| Compound | Symmetry | Case | Method | Remark | Result |
|---|---|---|---|---|---|
| intermetallic NbRuIrCo | Pmmm | -1.6% biaxial strain in the (001) plane | WC | - | calculated electronic band gap 0.00 eV |
| PbCl<sub>4</sub> (tetrachloroplumbane) | C2/c | at 4.5 GPa | HSE06+D3(BJ) | - | lowest zone-center optical phonon frequency (negative if imaginary) 42.12 cm-1 |
| Ga<sub>2</sub>TeSe<sub>2</sub> | Cm | - | r2SCAN+D3(BJ) | doubtful | hole eff. mass (directional harmonic avg.) 0.361 m0 |
| intermetallic SrCaAg<sub>2</sub> | P4/mmm | - | r²SCAN | doubtful: the k-mesh, or the interpolation on it, may be too coarse | mean magnitude of the group velocity on the Fermi surface 5.309 10⁵ m/s |